DFT results

When W6Ag in C2/m, monoclinic is calculated with PBEsol, the lowest ω_opt(Γ) (< 0 if imaginary) is 113.4 cm-1.

We ran PBEsol on VZnGa2 in I-4m2, tetragonal and found that its lowest ω_opt(Γ) (< 0 if imaginary) is 119.4 cm-1.

When PtAuBi2 in R-3m, rhombohedral is calculated with PET-OMAD-S (machine-learned potential) (remark: doubtful: it relaxed to a cell whose proportions differ from the given one's by over 8%), the lowest ω_opt(Γ) (< 0 if imaginary) is 61.43 cm-1.

When InGaSeTe in P6_3mc, hexagonal is calculated with PET-MAD-S 1.6+D3(BJ) (machine-learned potential), the lowest ω_opt(Γ) (< 0 if imaginary) is 17.76 cm-1.

When FePt2Ga in I4/mmm, tetragonal is calculated with r²SCAN, the lowest ω_opt(Γ) (< 0 if imaginary) is 83.39 cm-1.

When Pt3Ni2Au in P4/mmm, tetragonal is calculated with PBEsol, the lowest ω_opt(Γ) (< 0 if imaginary) is 59.17 cm-1.

When AuGaTe3 in P-1 is calculated with PBEsol, the lowest ω_opt(Γ) (< 0 if imaginary) is 31.70 cm-1.

When SrRuP in P4/nmm, tetragonal is calculated with PBEsol, the lowest ω_opt(Γ) (< 0 if imaginary) is 85.93 cm-1.

When La6IrCo in R-3, rhombohedral is calculated with PET-OMat-S (machine-learned potential), the lowest ω_opt(Γ) (< 0 if imaginary) is 36.35 cm-1.

We ran PBEsol on Mg3ZnAl in C2/m, monoclinic and found that its lowest ω_opt(Γ) (< 0 if imaginary) is 51.62 cm-1.

We ran PET-OMAD-S (machine-learned potential) on Ga3AlP2Sb2 in P3m1, trigonal and found that its lowest ω_opt(Γ) (< 0 if imaginary) is 38.19 cm-1.

When FePt8 in I4/mmm is calculated with MACE-MPA-0 (machine-learned potential), the lowest ω_opt(Γ) (< 0 if imaginary) is 77.93 cm-1.

When HfZr5C4 in C2/m, monoclinic is calculated with MACE-MPA-0 (machine-learned potential), the lowest ω_opt(Γ) (< 0 if imaginary) is 125.2 cm-1.

We ran PBEsol on Ti2TaMo6 in C2/m, monoclinic and found that its lowest ω_opt(Γ) (< 0 if imaginary) is 116.3 cm-1.

We ran r²SCAN on Ba2Cu3Se2O2 in I4/mmm and found that its lowest ω_opt(Γ) (< 0 if imaginary) is 49.02 cm-1.

We ran PET-MAD-S 1.6 (machine-learned potential) on LaAu2GaSi in P4/nmm, tetragonal and found that its lowest ω_opt(Γ) (< 0 if imaginary) is 51.14 cm-1.